[HSE06] monoclinic HfO2 (P21/c), Re on Hf's site, net spin 1 μB at charge -2 and 0 μB at charge -3, in a metastable form at charge -2 (remark: one charge is never the lowest (negative U); such values missed their lab check): Franck–Condon shift d_FC in charge state -2, from the geometry of charge state -3 = 0.88 eV, S_HR in charge state -2, from the geometry of charge state -3 = 23, effective phonon energy ħΩ in charge state -2, along the -2/-3 configuration coordinate = 30 meV, Franck–Condon shift d_FC in charge state -3, from the geometry of charge state -2 = 0.84 eV, S_HR in charge state -3, from the geometry of charge state -2 = 22, effective phonon energy ħΩ in charge state -3, along the -2/-3 configuration coordinate = 31 meV